## Be₃CdSe₂Te₂ [C2]
DFT (PBEsol) results
directionally averaged hole effective mass (harmonic mean): 0.331 m_0
G_VRH: 33.46 GPa
Hill Young's modulus EH: 85.06 GPa
max. Γ phonon freq. (computed cell): 517.8 cm⁻¹
ΔE_mix vs. I-42d Be₂SeTe and I-42d Cd₂SeTe: 39.29 meV atom⁻¹
Voigt-Reuss-Hill Poisson ratio ν_VRH: 0.271

## Hf2CuIr [Fm-3m]
DFT (PBEsol) results
softest optical mode frequency at q = 0 (negative if unstable): 74.51 cm⁻¹